Simulation summary

Within r2SCAN, LiNa₃Nb₄O₁₂ [No. 5] (under biaxial strain of +0.75% in the (001) plane) is found to have a d_max from O to its first coordination shell of 2.286 Å and a perpendicular strain ε⊥ along the (001) normal of -0.220 %. Sn2HfTiO6 [Amm2] was studied in PBEsol, where its d_max from O to its first coordination shell equals 2.196 Å. Within PBEsol, PbSO₃ (lead sulphite) [No. 11] (under biaxial strain of +0.75% in the (010) plane) is found to have a d_max from O to its first coordination shell of 1.547 Å and a perpendicular strain ε⊥ along the (010) normal of -0.544 %. Within LDA, CoKO₂ [No. 67] (under biaxial strain of +3% in the (001) plane) is found to have a d_max from O to its first coordination shell of 2.010 Å and a perpendicular strain ε⊥ along the (001) normal of -2.270 %. bayerite (AlH₃O₃) (under biaxial strain of -2% in the (100) plane) was studied in PBE+D3(BJ), where its d_max from O to its first coordination shell equals 0.991 Å and its perpendicular strain ε⊥ along the (100) normal equals 0.210 %. Within PBEsol, NbO₈Ti₃ [No. 25] is found to have a d_max from O to its first coordination shell of 2.035 Å. Nb₃O₈W [No. 10] (pressure: 10 GPa) was studied in PBE, where its d_max from O to its first coordination shell equals 2.071 Å and its relative change in volume ΔV/V0 equals -3.675 %. Within r2SCAN, kappa-aluminium oxide (under biaxial strain of +1% in the (001) plane) is found to have a d_max from O to its first coordination shell of 2.238 Å and a perpendicular strain ε⊥ along the (001) normal of -0.693 %. Al₂NbO₈Ta [No. 8] (+1% axial strain in the [100] direction) was studied in PBEsol, where its d_max from O to its first coordination shell equals 2.000 Å and its mean transverse strain ε_trans equals -0.332 %. Within PBEsol, HfMoO₅ [No. 6] (under biaxial strain of +1.5% in the (001) plane) is found to have a d_max from O to its first coordination shell of 2.170 Å and a perpendicular strain ε⊥ along the (001) normal of -0.587 %. Within PBEsol, Hf₃O₈Zr [No. 21] is found to have a d_max from O to its first coordination shell of 2.142 Å. Within PBEsol, Ca₂F₆Mg₂O [No. 59] (under biaxial strain of +2% in the (001) plane) is found to have a d_max from O to its first coordination shell of 2.264 Å and a perpendicular strain ε⊥ along the (001) normal of -1.338 %.